First-principles data

## bare Ru(0001) slab, reaction [C5H14NSi]* + HfI4 → I* + [C5H14NSi]HfI3* at a full inhibitor layer of (dimethylamino)trimethylsilane (bound by SiMe3(NMe2) → SiC5H14N* + ½ H2; 1.9 per nm²), 1.57 nm² cell
optB88-vdW//r²SCAN+rVV10 results
remark: not checked against measurements
reaction energy (from the separated reactants to the adsorbed products): -0.83 eV